First-principles data

Calculations on Cu2MnTiS4 (space group #42) with HSE06 yield a magnetization M of 0.0 Bohr magnetons per atom.